First-principles data

orthorhombic Y₆Cu₂Al (Immm) | r2SCAN meta-GGA | interband ε_2 at 3 eV 9.4 | interband ε_2 at 5 eV 5.0
tetragonal La₂Pt₃AgZn₄ (P4̄m2) | r2SCAN meta-GGA | CIE 1976 lightness 78 | CIE a* 4 | b* (CIELAB color) 8 | metric chroma C*_ab 9
hexagonal Hf₃Pd₂CuZn₃ (P6̄2m) | r2SCAN meta-GGA | EFG V_zz (Hf) 11.6 ×10²¹ V/m² | EFG asymmetry parameter η at the Hf site 0.14 | abs(C_Q) for Hf 944 MHz | highest ν_NQR(Hf) 202 MHz | EFG V_zz (Pd) 13.4 ×10²¹ V/m² | EFG asymmetry parameter η at the Pd site 0.00
orthorhombic HfCo₂SiC (Cmcm) | r2SCAN meta-GGA | plasma frequency 1.80 eV | rms electron group velocity at E_F 2.16 ×10⁵ m/s | resistivity–mean free path product (ρλ) 35.5 ×10⁻¹⁶ Ω m² | lowest plasma frequency ω_p 1.49 eV | largest principal plasma frequency 2.00 eV | best-axis ρλ 29.3 ×10⁻¹⁶ Ω m²
KV10S16 (P2/c) | r2SCAN meta-GGA | PDOS(E_F) of vanadium 3d orbitals per eV per atom of V 0.21 | PDOS(E_F) of sulfur 3p orbitals per eV per atom of S 0.042
rhombohedral Sr₂SeS (R3̄m) | r2SCAN+rVV10 | 11 component of the elastic stiffness tensor in Voigt notation 92.1 GPa | 12 component of the elastic stiffness tensor in Voigt notation 25.2 GPa | 13 component of the elastic stiffness tensor in Voigt notation 33.7 GPa | 33 component of the elastic stiffness tensor in Voigt notation 83.7 GPa | 44 component of the elastic stiffness tensor in Voigt notation 42.2 GPa | 14 component of the elastic stiffness tensor in Voigt notation 12.0 GPa
trigonal HgInTeI (P3m1) | r2SCAN+rVV10 | ⟨V_Bader⟩(Hg) 32.7 Å^3 | ⟨V_Bader⟩(In) 25.3 Å^3 | ⟨V_Bader⟩(Te) 43.7 Å^3 | ⟨V_Bader⟩(I) 44.0 Å^3
tetragonal BaSrTi₂O₆ (I4mm) | r2SCAN meta-GGA | pressure coefficient of the band gap dE_g/dP 5.4 meV/GPa | calculated dE_g/d ln V -0.73 eV | calculated volume deformation potential of the minimum direct band gap -0.73 eV | K 134 GPa
tetragonal MgPd₁₄Al (P4/mmm) | r2SCAN meta-GGA | ⟨ε_2^inter⟩ (800–2500 nm) 51
hexagonal Ta₁₂P₇ (P6̄) | r2SCAN meta-GGA | V/N 15.5 Å³/atom
monoclinic K₂PmErTe₄ (P2/m) | HSE06 hybrid DFT (remark: 4f levels left out) | calculated E_g^dir 1.86 eV | calculated E_gap with SO coupling 1.56 eV | calculated min. direct gap (incl. SOC) 1.56 eV
rhombohedral AgRuCl₆ (R3̄) | r2SCAN meta-GGA | net spin moment 0.00 μB per atom